{"compound": "AlBr2F", "space_group": "Cmc21", "method": "DFT-r2SCAN", "highest vibration at Γ, without the longitudinal shift [cm⁻¹]": 661, "strongest Raman line between 120 and 400 cm⁻¹ [cm⁻¹]": 195, "scattering efficiency of the strongest Raman line between 120 and 400 cm⁻¹ [10⁻⁹ per cm and steradian]": 45.7, "scattering efficiency of all the Raman lines between 120 and 400 cm⁻¹, longitudinal ones aside [10⁻⁹ per cm and steradian]": 85.7, "share of the strongest Raman line between 120 and 400 cm⁻¹ in the spectrum's area [%]": 29}